Ca2NiIr3As4 (P-4m2) by r²SCAN => mass density 9.44 g/cm³
Sc6OsTe2 (P-62m) by r²SCAN => mass density 5.94 g/cm³